DFT results

GaRhLa, (10-10) thin film, ≈12-Å-thick layer with the outermost La substituted by Y, indices in the ordered crystal's lattice basis
functional: HSE06 hybrid DFT
theoretical band gap: 0.00 eV

AlInZr2 [I-4m2], point defect Cd_In, Cd doping level: 11.1%
functional: r2SCAN+D3(BJ)
density of states within about 0.4 eV of the Fermi level: 0.608 states/eV per atom